DFT results

Task: estimate the r2SCAN+rVV10 result for near-interface V_O, a-Al2O3 on bixbyite In2O3(001) (5.2 Å into the amorphous Al2O3 from interface 1, total charge 0, reaction: the O vacancy + H2 → 2 H on its cations) (remark: one path at one site in one model; not checked against measurements).
Answer: initial-state energy on the reaction path, measured from the bare neutral site and isolated H2 0.55 eV, relative energy of the transition state (zero: separated neutral site and H2 gas molecule) 1.36 eV and final-state energy, E_FS, with the bare neutral site and H2 in the gas phase as the energy zero -0.94 eV

Q: What does transition-state theory on optB88-vdW//r2SCAN+rVV10 give for the reaction RuO4 → RuO4* (between the inhibitors) at a full inhibitor layer of butanal (bound by butanal → C4H7O* + ½ H2; 3.8 per nm²) on bare (0001) face of ruthenium (1.57 nm² cell, gas at 10 Pa) (remark: not checked against measurements; from a constrained structure, not a true saddle; the adsorbed precursor is ionized, so this holds only at about one per cell; the inhibitors move aside, over an unknown barrier; the top may be a constrained point on the way into the layer; with estimated vibrations)?
A: The log10(k/s⁻¹) from the adsorbed state at 250 °C is 5.7.